monoclinic HfO2 in P21/c, interstitial C, net spin 0 μB at charge 0 and 1 μB at charge -1, in a metastable form at charge 0 by HISS (remark: a lower electronic state was found; one charge is never the lowest (negative U); the host also self-traps holes; such values missed their lab check) -> photon energy of vertical emission on hole capture at charge -1, if radiative 2.72 eV, vertical photoionization energy for hole emission from charge state 0 5.88 eV